{"formula": "ordered Ge0.5Si0.5", "sg": "P3_112", "xc": "r²SCAN+rVV10", "formation energy per atom [eV per atom]": 0.08}
{"formula": "PtTe", "sg": "P63/mmc", "xc": "r²SCAN+rVV10", "formation energy per atom [eV per atom]": -0.18}
{"formula": "CdGe7P2", "sg": "I-4m2", "xc": "r²SCANh", "formation energy per atom [eV per atom]": -0.03}
{"formula": "In4Sn(PF6)4Cl2", "sg": "C2", "xc": "r²SCAN+rVV10", "formation energy per atom [eV per atom]": -2.51}
{"formula": "Ga3BN2", "sg": "P2_1/c", "xc": "HSE06", "formation energy per atom [eV per atom]": -0.09}
{"formula": "Sn4Ge4SeS7", "sg": "P21", "xc": "rev-vdW-DF2", "formation energy per atom [eV per atom]": -0.42}
{"formula": "SrMgBiH", "sg": "P4/nmm", "xc": "HSE06", "formation energy per atom [eV per atom]": -0.69}
{"formula": "Cs2CaP2O6", "sg": "R-3m", "xc": "r²SCAN+rVV10", "formation energy per atom [eV per atom]": -2.68}
{"formula": "LiTiS2", "sg": "P6_3/mmc", "xc": "r²SCAN", "formation energy per atom [eV per atom]": -1.60}
{"formula": "LuBe2(BO3)2(OH)", "sg": "C2", "xc": "r²SCAN+rVV10", "formation energy per atom [eV per atom]": -2.83}
{"formula": "LiNb3O5F6", "sg": "C2/c", "xc": "r²SCANh", "formation energy per atom [eV per atom]": -3.16}
{"formula": "CaHgTi2O6", "sg": "R3", "xc": "r²SCAN", "formation energy per atom [eV per atom]": -2.76}
{"formula": "α-quartz GeO2", "experiment": "formation enthalpy -132.6 kcal/mol, or -1.917 eV/atom (hexagonal)", "xc": "r²SCAN+rVV10", "formation energy per atom [eV per atom]": -1.80}
{"formula": "Gd2FeIrB4", "sg": "P2_1/m", "xc": "r²SCAN+rVV10", "formation energy per atom [eV per atom]": -0.58}
{"formula": "Ru2TiGe", "sg": "Fm-3m", "xc": "r²SCAN+rVV10", "formation energy per atom [eV per atom]": -0.78}
{"formula": "RaSc2O4", "sg": "Pnma", "xc": "r²SCAN", "formation energy per atom [eV per atom]": -3.44}
{"formula": "NiPt3O4", "sg": "Fmmm", "xc": "r²SCAN+U", "formation energy per atom [eV per atom]": -0.66}
{"formula": "TiVC2", "sg": "P4/mmm", "xc": "r²SCAN", "formation energy per atom [eV per atom]": -0.74}
{"formula": "Ta2OsIrSnSb", "sg": "R3m", "xc": "r²SCAN+rVV10", "formation energy per atom [eV per atom]": -0.47}
{"formula": "TaIr", "sg": "Cmcm", "xc": "r²SCAN", "formation energy per atom [eV per atom]": -0.65}
{"formula": "SbAs", "sg": "Pnma", "xc": "r²SCAN+rVV10", "formation energy per atom [eV per atom]": 0.00}
{"formula": "In8Hf2O15", "sg": "C2/c", "xc": "r²SCAN", "formation energy per atom [eV per atom]": -2.13}
{"formula": "Pt2HfO6", "sg": "P-31m", "xc": "r²SCAN+U", "formation energy per atom [eV per atom]": -1.71}
{"formula": "Cs7Li4TlTa4O16", "sg": "P1", "xc": "r²SCANh", "formation energy per atom [eV per atom]": -2.45}
{"formula": "Ag2BeGeO4", "sg": "I-4", "xc": "r²SCAN", "formation energy per atom [eV per atom]": -1.48}
{"formula": "SrPd2Sn", "sg": "R-3m", "xc": "GGA-PBEsol", "formation energy per atom [eV per atom]": -0.70}
{"formula": "ScSb3Te6", "sg": "R-3m", "xc": "r²SCAN+D4", "formation energy per atom [eV per atom]": -0.45}
{"formula": "CaNi8F24", "sg": "Pm-3", "xc": "r²SCAN", "formation energy per atom [eV per atom]": -2.19}
{"formula": "NaScTi2O6", "sg": "R3", "xc": "PBE0", "formation energy per atom [eV per atom]": -3.12}
{"formula": "Rb4Ge2Sb2OS7I2", "sg": "P1", "xc": "r²SCAN+rVV10", "formation energy per atom [eV per atom]": -1.01}
{"formula": "ScPt3H", "sg": "Pm-3m", "xc": "r²SCAN", "formation energy per atom [eV per atom]": -0.79}
{"formula": "LiMg2Si4As7", "sg": "P2_1", "xc": "LDA", "formation energy per atom [eV per atom]": -0.26}